## CdAsP (I212121, #24)
DD-r2SCANH with spin-orbit coupling results
smallest vertical gap relative to the band gap E_g, both from DD-r2SCANH: 0.59 eV

## Li2SrAg2 (P4/mmm), (110) surface
DFT (PBEsol) results
vacuum work function: 3.05 eV